First-principles data

At the DFT-r2SCAN level, Zr2Rh2Zn [Immm] shows a minimum rhodium–zinc bond distance d_min of 2.57 Å and a minimum zirconium–rhodium bond distance d_min of 2.68 Å.
At the DFT-r2SCAN level, intermetallic Sc₂HfZr₄ [R3m, #160] shows a minimum hafnium–zirconium bond distance d_min of 3.12 Å, a nearest-neighbour Zr–Zr distance of 3.17 Å and a minimum scandium–zirconium bond distance d_min of 3.18 Å.
At the r2SCAN+U level, the copper chromium oxide Cu₃Cr₂O₈ [P-1, #2] shows a minimum chromium–oxygen bond distance d_min of 1.63 Å and a minimum copper–oxygen bond distance d_min of 1.91 Å.
At the DFT-r2SCAN level, intermetallic Ba₆SrCa₂ [Fmmm, #69] shows a minimum barium–calcium bond distance d_min of 4.16 Å and a minimum barium–strontium bond distance d_min of 4.24 Å.
According to DFT-r2SCAN, SrBe2AsP [I4mm] has a minimum beryllium–phosphorus bond distance d_min of 2.24 Å, a minimum beryllium–arsenic bond distance d_min of 2.31 Å and a minimum strontium–phosphorus bond distance d_min of 3.21 Å.
According to DFT-r2SCAN, intermetallic TaWCr₂ [Fm-3m, #225] has a minimum tantalum–chromium bond distance d_min of 2.64 Å and a minimum tungsten–chromium bond distance d_min of 2.64 Å.
According to r2SCAN+rVV10, NaP₂Po [P2₁/m, #11] has a nearest-neighbour P–P distance of 2.21 Å, a minimum phosphorus–polonium bond distance d_min of 2.61 Å and a minimum sodium–phosphorus bond distance d_min of 3.00 Å.
At the r2SCAN+rVV10 level, BeSn2F6 [C2/c] shows a minimum beryllium–fluorine bond distance d_min of 1.54 Å and a minimum tin–fluorine bond distance d_min of 2.09 Å.
According to r2SCAN+rVV10, the sodium erbium yttrium selenide Na₂ErYSe₄ [P2/m, #10] has a minimum erbium–selenium bond distance d_min of 2.84 Å, a minimum yttrium–selenium bond distance d_min of 2.86 Å and a minimum sodium–selenium bond distance d_min of 2.98 Å.
According to DFT-r2SCAN, intermetallic LaNi₂Sn₂ [P2₁/m, #11] has a minimum nickel–tin bond distance d_min of 2.52 Å and a minimum lanthanum–nickel bond distance d_min of 3.02 Å.
According to DFT-r2SCAN, intermetallic SrLaMg₂Ni [P4/mmm, #123] has a minimum lanthanum–nickel bond distance d_min of 2.54 Å, a minimum magnesium–nickel bond distance d_min of 2.65 Å and a minimum strontium–magnesium bond distance d_min of 3.67 Å.
At the DFT-r2SCAN level, Sc₃Cu₃GeSi₂ [P-62m, #189] shows a minimum copper–silicon bond distance d_min of 2.45 Å, a minimum copper–germanium bond distance d_min of 2.55 Å and a minimum scandium–silicon bond distance d_min of 2.75 Å.
According to r2SCAN+U, CuNi₂AsO₆ [P1, #1] has a minimum arsenic–oxygen bond distance d_min of 1.80 Å, a minimum nickel–oxygen bond distance d_min of 1.88 Å and a minimum copper–oxygen bond distance d_min of 1.91 Å.
According to DFT-r2SCAN, the yttrium silver carbide Y₄AgC₂ [Cmcm, #63] has a minimum yttrium–carbon bond distance d_min of 2.48 Å and a minimum yttrium–silver bond distance d_min of 2.97 Å.
According to DFT-r2SCAN, Li4PmDy3Se8 [R-3m] has a minimum lithium–selenium bond distance d_min of 2.81 Å, a minimum dysprosium–selenium bond distance d_min of 2.86 Å and a minimum promethium–selenium bond distance d_min of 2.91 Å.
According to DFT-r2SCAN, the strontium copper silver germanide SrCuAgGe₂ [I-4m2, #119] has a nearest-neighbour Ge–Ge distance of 2.50 Å, a minimum silver–germanium bond distance d_min of 2.58 Å, a minimum copper–germanium bond distance d_min of 2.58 Å and a minimum strontium–germanium bond distance d_min of 3.33 Å.
According to DFT-r2SCAN, intermetallic Ni₅Ir₃ [Cmmm, #65] has a minimum nickel–iridium bond distance d_min of 2.52 Å and a nearest-neighbour Ni–Ni distance of 2.54 Å.
According to r2SCAN+rVV10, C₁₀H₁₃Cl₃S₂Se [P-1, #2] has a minimum carbon–hydrogen bond distance d_min of 1.08 Å, a nearest-neighbour C–C distance of 1.39 Å, a minimum carbon–sulfur bond distance d_min of 1.80 Å, a minimum selenium–chlorine bond distance d_min of 2.29 Å and a minimum hydrogen–chlorine bond distance d_min of 2.54 Å.
According to DFT-r2SCAN, the hafnium zirconium antimonide Hf₂ZrSb [Cmcm, #63] has a minimum hafnium–antimony bond distance d_min of 2.89 Å and a minimum zirconium–antimony bond distance d_min of 2.97 Å.
At the DFT-r2SCAN level, intermetallic Co₂PdPt [Cmmm, #65] shows a minimum cobalt–palladium bond distance d_min of 2.65 Å and a minimum cobalt–platinum bond distance d_min of 2.65 Å.
At the DFT-r2SCAN level, intermetallic Ti₂MnCo₉ [R3m, #160] shows a nearest-neighbour Co–Co distance of 2.42 Å, a minimum titanium–cobalt bond distance d_min of 2.46 Å and a minimum manganese–cobalt bond distance d_min of 2.49 Å.
According to DFT-r2SCAN, Ba₂Pd₆SiB [R-3m, #166] has a minimum palladium–boron bond distance d_min of 2.17 Å, a minimum palladium–silicon bond distance d_min of 2.52 Å and a minimum barium–palladium bond distance d_min of 3.20 Å.
According to DFT-r2SCAN, intermetallic ZrNbW₆ [P4/mmm, #123] has a minimum niobium–tungsten bond distance d_min of 2.77 Å, a nearest-neighbour W–W distance of 2.77 Å and a minimum zirconium–tungsten bond distance d_min of 2.80 Å.
At the DFT-r2SCAN level, intermetallic MgNi₃Ga₂ [P6₃/mmc, #194] shows a minimum nickel–gallium bond distance d_min of 2.37 Å and a minimum magnesium–nickel bond distance d_min of 2.68 Å.